We ran LAK on r2SCAN geometries on InP (F-43m) with Sc on 3.12% of the In sites (6.1×10²⁰ cm⁻³) (periodic array of neutral dopants, at the undoped r2SCAN+rVV10 lattice, no spin-orbit coupling) (remark: not checked against measurements) and found that its theoretical E_C − E_V of the undoped host is 1.599 eV and its theoretical gap between occupied and unoccupied bands of the doped supercell at the sampled k-points is 1.721 eV.

We ran HSE06 on r2SCAN geometries on S-doped 4H-SiC (P6₃mc, 1.56% of C sites substituted, 7.6×10²⁰ cm⁻³) (neutral dopants in a periodic supercell, hexagonal site with 4 Si neighbours, lattice fixed at the undoped host's r2SCAN values, site symmetry m, without spin-orbit coupling) (remark: not checked against measurements) and found that its theoretical E_C − E_V of the undoped host is 3.136 eV.

We ran LAK on r2SCAN geometries on cubic ZnS (F-43m) with Cl on 6.25% of the S sites (1.6×10²¹ cm⁻³) (periodic array of neutral dopants, at the undoped r2SCAN lattice, no spin-orbit coupling) (remark: not checked against measurements) and found that its theoretical E_C − E_V of the undoped host is 3.190 eV.

When Br-substituted ZnO (P63mc, O-site dopant fraction 1.39%, dopant density 5.9×10²⁰ cm⁻³) (periodic charge-neutral doping, pristine r2SCAN lattice constants, SOC not included) is calculated with DFT-r2SCAN (remark: not checked against measurements), the theoretical E_C − E_V of the undoped host is 1.232 eV.

When Zn2SnO4 (P4122) with 12.5% of the Zn sites occupied by In (3.1×10²¹ cm⁻³) (periodic supercell, dopant charge state q = 0, site next to 4 O, undoped r2SCAN cell parameters, site point group 2, SOC not included) is calculated with HSE06 on r2SCAN geometries (remark: not checked against measurements), the theoretical E_C − E_V of the undoped host is 3.228 eV.

When Br-substituted InGaZnO4 (R3m, 6.25% of the O sublattice, 3.1×10²¹ cm⁻³) (Ga and Zn in separate layers, periodic neutral dopants, site beside 1 Ga and 3 Zn, undoped r2SCAN lattice, site symmetry 3m, no SOC) is calculated with HSE06 on r2SCAN geometries (remark: not checked against measurements), the theoretical E_C − E_V of the undoped host is 2.996 eV.

When cubic SrTiO3 (Pm-3m) with Nb at 6.25% of the Ti positions and a dopant density of 1.0 × 10²¹ /cm³ (periodic charge-neutral doping, pristine r2SCAN lattice constants, SOC not included) is calculated with HSE06 on r2SCAN geometries (remark: not checked against measurements), the theoretical E_C − E_V of the undoped host is 3.306 eV.

We ran LAK on r2SCAN geometries on lead-doped germanium (Fd-3m) with a substitutional dopant concentration of 3.4×10²⁰ cm⁻³ (0.781 at.%) (non-SOC calculation, ordered array of neutral impurities, host at its undoped r2SCAN lattice constants, conduction band edge defined at L) (remark: not checked against measurements) and found that its theoretical E_C − E_V of the undoped host is 0.754 eV and its theoretical gap between occupied and unoccupied bands of the doped supercell at the sampled k-points is 0.717 eV.

We ran LAK on r2SCAN geometries on Si3Ge (space group P-4m2) in which Sb replaces 1.56% of the Ge atoms (1.9×10²⁰ cm⁻³) (long-range-ordered alloy, regularly spaced neutral dopants, constrained to the pristine r2SCAN cell, no SO coupling) (remark: not checked against measurements) and found that its theoretical E_C − E_V of the undoped host is 0.929 eV.

When GaP (F-43m) with Be on 3.12% of the Ga sites (7.7×10²⁰ cm⁻³) (periodic array of neutral dopants, at the undoped r2SCAN lattice, no spin-orbit coupling) is calculated with DFT-r2SCAN (remark: not checked against measurements), the theoretical E_C − E_V of the undoped host is 1.850 eV.

We ran DFT-r2SCAN on MgZnO2:W (space group Pmc2₁) with W substituting 6.25% of Zn, [W_Zn] = 1.3×10²¹ cm⁻³ (ordered alloy, periodic array of neutral dopants, at the undoped r2SCAN lattice, site symmetry 1, no spin-orbit coupling) (remark: not checked against measurements) and found that its theoretical E_C − E_V of the undoped host is 2.658 eV.

We ran TASK on r2SCAN geometries on MgZnO2:Ce (space group Pmc2₁) with Ce substituting 12.5% of Mg, [Ce_Mg] = 2.6×10²¹ cm⁻³ (long-range-ordered alloy, regularly spaced neutral dopants, constrained to the pristine r2SCAN cell, no SO coupling) (remark: not checked against measurements) and found that its theoretical E_C − E_V of the undoped host is 3.776 eV.

We ran LAK on r2SCAN+rVV10 geometries on 2H-MoS2 (P63/mmc) substitutionally doped with fluorine to 7.7×10²⁰ cm⁻³ (2.08% of the sulfur sites) (bulk layered host, neutral dopants in periodic supercell geometry, lattice held at undoped r2SCAN+rVV10 values, site sym. m, w/o SOC) (remark: not checked against measurements) and found that its theoretical E_C − E_V of the undoped host is 1.080 eV.

We ran LAK on r2SCAN geometries on the F-43m InAs host with antimony incorporated at 1.56% of the arsenic lattice positions (2.8×10²⁰ cm⁻³) (neutral dopant repeated periodically, cell clamped at the dopant-free r2SCAN+rVV10 lattice, SO coupling ignored) (remark: not checked against measurements) and found that its theoretical E_C − E_V of the undoped host is 0.589 eV and its theoretical gap between occupied and unoccupied bands of the doped supercell at the sampled k-points is 0.588 eV.

When cubic BN (F-43m) with C at 6.25% of the B positions and a dopant density of 5.3 × 10²¹ /cm³ (neutral dopants in a periodic supercell, lattice constants fixed at the undoped r2SCAN values, 3m site symmetry, without SOC) is calculated with HSE06 on r2SCAN geometries (remark: not checked against measurements), the theoretical E_C − E_V of the undoped host is 5.787 eV and the theoretical gap between occupied and unoccupied bands of the doped supercell at the sampled k-points is 1.377 eV.

We ran DFT-r2SCAN on beryllium-doped germanium (Fd-3m) with a substitutional dopant concentration of 3.4×10²⁰ cm⁻³ (0.781 at.%) (non-SOC calculation, ordered array of neutral impurities, host at its undoped r2SCAN lattice constants, conduction band edge defined at L) (remark: not checked against measurements; the band edge that is followed isn't the host's outermost in this method) and found that its theoretical E_C − E_V of the undoped host is 0.448 eV.

When Zn2SnO4 (P4122) with 12.5% of the Zn sites occupied by Al (3.1×10²¹ cm⁻³) (uncharged dopants in a regular array, each next to 6 oxygen atoms, r2SCAN lattice as before doping, SOC ignored) is calculated with TASK on r2SCAN geometries (remark: not checked against measurements), the theoretical E_C − E_V of the undoped host is 2.893 eV.

We ran DFT-r2SCAN on the F-43m SiGe host with oxygen incorporated at 1.56% of the germanium lattice positions (3.7×10²⁰ cm⁻³) (ordered alloy, periodic array of neutral dopants, at the undoped r2SCAN lattice, site symmetry mm2, no spin-orbit coupling) (remark: not checked against measurements) and found that its theoretical E_C − E_V of the undoped host is 0.773 eV.